Compound & Symmetry & System & Functional & Remark & Result \\
\hline
Fe$_{2}$CoNiGe$_{8}$ & Immm, No. 71 & (010) biaxial strain, ε = +1.6% & DFT-r2SCAN & - & density of states within about 0.4 eV of the Fermi level 0.279 states/eV per atom; spin polarisation near the Fermi level 30.47 %; largest spin moment on one atom 1.075 μB \\
RhCuF$_{6}$ & C2/m, No. 12 & ordering with C2/m symmetry, 100% of pairs unlike & DFT (LDA) & - & density of states within about 0.4 eV of the Fermi level 0.729 states/eV per atom; spin polarisation near the Fermi level -70.87 %; largest spin moment on one atom 0.674 μB \\
HfSnPt2S8 & P2/m & - & TM & - & density of states within about 0.4 eV of the Fermi level 0.215 states/eV per atom \\
Al$_{3}$P$_{2}$As & C2/m, No. 12 & ordered, space group C2/m & DFT-PBEsol & - & density of states within about 0.4 eV of the Fermi level 0.326 states/eV per atom; energy relative to the Immm order -1.247 meV/atom \\
Mg$_{3}$MoN$_{3}$ & Cmcm, No. 63 & biaxially strained by +1.6% in the (001) plane, cell otherwise fixed & DFT-r2SCAN & - & density of states within about 0.4 eV of the Fermi level 0.110 states/eV per atom; energy relative to the unstrained cell 5.952 meV/atom; mean in-plane stress, positive in tension 5.181 GPa \\
Cu$_{3}$Pb$_{3}$Se$_{5}$Te & P3m1, No. 156 & constrained to the Sn$_{3}$Pb$_{3}$Se$_{5}$Te lattice & DFT-PBEsol & - & density of states within about 0.4 eV of the Fermi level 0.549 states/eV per atom \\
TaNbCo$_{4}$ & P$\bar{6}$m2, No. 187 & - & HSE12s & - & density of states within about 0.4 eV of the Fermi level 0.416 states/eV per atom; spin polarisation near the Fermi level 11.77 %; largest spin moment on one atom 2.330 μB \\
CuIr$_{7}$ & Fm$\bar{3}$m, No. 225 & - & DFT-HSE06 & - & density of states within about 0.4 eV of the Fermi level 0.842 states/eV per atom \\
Ta6MoW4Rh & Imm2 & - & r2SCAN+rVV10 & - & density of states within about 0.4 eV of the Fermi level 0.522 states/eV per atom \\
W2Ta2S5Te3 & P3m1 & - & r2SCAN+rVV10 & - & density of states within about 0.4 eV of the Fermi level 0.429 states/eV per atom \\
TiCo$_{6}$Ge$_{6}$ & P6/mmm, No. 191 & - & DFT-r2SCAN & - & density of states within about 0.4 eV of the Fermi level 0.629 states/eV per atom \\
BaLa$_{5}$Te$_{8}$ & I$\bar{4}$, No. 82 & - & DFT-HSE06 & - & density of states within about 0.4 eV of the Fermi level 0.495 states/eV per atom \\
Ti$_{4}$Mn$_{3}$Fe & I4/mmm, No. 139 & +1.6% strain along [001], no Poisson relaxation & DFT-r2SCAN & - & density of states within about 0.4 eV of the Fermi level 1.116 states/eV per atom; energy relative to the unstrained cell 3.448 meV/atom; uniaxial stress, positive in tension 5.454 GPa \\
SrPb3V2O8 & Amm2 & - & DFT-PBEsol & - & density of states within about 0.4 eV of the Fermi level 0.281 states/eV per atom; spin polarisation near the Fermi level 77.21 %; largest spin moment on one atom 0.837 μB \\
Ti$_{2}$Co$_{8}$Zn$_{3}$InGa$_{2}$ & I4/mmm, No. 139 & - & DFT (LDA) & - & density of states within about 0.4 eV of the Fermi level 0.529 states/eV per atom \\
Fe$_{5}$Sn$_{2}$Si & Cmmm, No. 65 & - & DFT-HSE06 & not the ground state & density of states within about 0.4 eV of the Fermi level 0.367 states/eV per atom; spin polarisation near the Fermi level -32.16 %; largest spin moment on one atom 3.055 μB \\